First-principles data

Formula & Symmetry & System & Theory & HSE06 electron effective mass along the lightest direction [m_0] & Effective mass m* of electrons along the axis of largest mass from the HSE06 hybrid functional [m_0] & Density of states effective mass for electrons m_de with the HSE06 hybrid functional [m_0] & Assured electron DOS mass m_de calculated with the HSE06 hybrid functional [m_0] & HSE06 Fermi surface complexity factor for electrons & Assured Fermi surface complexity factor for electrons from HSE06 \\
\hline
SiNBr & Pca21 & carriers: electrons & hybrid DFT (HSE06) & 0.30 & 0.55 & 0.44 & 0.44 & 1 & 1 \\